ZrNbW2N4 (11-20) surface (P-6m2), 5.9 Å film by r2SCAN+SOC => calculated band gap 0.00 eV
Ti4SiC2Sb (P-6m2), neutral C vacancy, 32-atom cell by HSE06 => density of states within about 0.4 eV of the Fermi level 0.441 states/eV per atom
hafnium germanate (I4_1/amd) by DSH => calculated band gap 7.60 eV
Zr6CN2 (P-31m), neutral N vacancy, 27-atom cell by r2SCAN => mean outward shift of the defect site's first shell of neighbours 0.080 Å, largest shift of a host atom 0.080 Å
B2 nickel monoaluminide (Pm-3m), W incorporated on the Ni sublattice, 1 in 16 by PBEsol => substitution energy 2.54 eV
Au8ZnAl2 (001) surface (P-1), 6.6 Å film by r2SCAN => density of states within about 0.2 eV of the Fermi level 0.295 states/eV per atom
AlBNP (11-20) surface (P3m1), 7.9 Å film by HSE06 => surface energy 1.39 J/m2
Cs2Cd2SPo2 (010) surface (C2/m), 7.1 Å film by r2SCAN => surface energy 0.28 J/m2
Zr2MnRh (110) surface (P4/mmm), 11.3 Å film by HISS (remark: doubtful: the run may have ended in a false, metastable or unconverged electronic or spin state) => density of states within about 0.2 eV of the Fermi level 0.300 states/eV per atom, spin polarisation near the Fermi level -12.07 %, largest spin moment on one atom 4.104 μB
W2As3 (C2/m), Ni incorporated on the W sublattice (6-fold site), 1 in 12 by r2SCAN => substitution energy 0.59 eV
Co4NiIn5 (P4/mmm), (110) surface, 4.4 Å film by HSE12 => net magnetic moment 0.76 μB/atom
Ta3MoAs4P4 (Cm) by PBEsol => density of states within about 0.4 eV of the Fermi level 0.321 states/eV per atom
Cd2Zn2S3Te (11-20) surface (R3m), 4.0 Å film by HSE06 => calculated smallest direct gap 3.377 eV
In2GaAl2As5 (Imm2) by PBEsol => bulk modulus 65 GPa
ilmenite CdSnO3 (R-3) by RS-DDH+SOC => calculated widest gap near the Fermi level 3.338 eV, calculated gap between filled and empty levels 3.338 eV; vs lab value: band gap = 3.07 eV (ilmenite)
Nb3C2 (R-3c) by PBEsol+DMFT => largest lasting moment of a d shell in the paramagnet 0.081 μB, largest instantaneous moment of a d shell 1.680 μB, mass enhancement of the quasiparticles 1.081